Calculated properties

Q: What does rev-vdW-DF2 give for Zn substituting for Ga in GaAl2 (P-3m1) (1 in 9) (remark: doubtful)?
A: The electronic density of states near the Fermi level (within about 0.4 eV) is 0.335 states/eV per atom.

Q: What does PBE give for an orthorhombic RhIrO4(100) slab (Cmmm, No. 65) (slab thickness = 12.8 Å)?
A: The surface formation energy is 1.52 J/m².

Task: estimate the PET-MAD-S 1.6 (machine-learned potential) result for Se at the S position in vysotskite (palladium monosulfide) (P42/m, No. 84) (substituted fraction x = 1/16).
Answer: substitutional energy 0.27 eV

Q: What does PBE give for monoclinic Na2BiSbO4 (C2, No. 5) (remark: doubtful)?
A: The mean clamped-ion dielectric constant is 4.825 and the mean long-wavelength refractive index is 2.197.

Task: estimate the PBE result for monoclinic YSc2In2N5 (C2/m, No. 12) (remark: doubtful).
Answer: direction-averaged hole mass m_h (harmonic mean) 0.744 m_0

Q: What does PBE+D3(BJ) give for a sheet of In2SeS (R3m) (4 layers)?
A: The calculated smallest direct gap is 0.792 eV.

Q: What does r2SCAN give for a sheet of Janus PtSSe (P3m1, No. 156) (1 layer thick) (remark: doubtful)?
A: The EA is 4.90 eV.

Task: estimate the PBE+D3(BJ) result for I at the Te position in monoclinic Sn4S5Te2Se (Cm, No. 8) (25% I substitution).
Answer: electronic density of states near the Fermi level (within about 0.4 eV) 0.175 states/eV per atom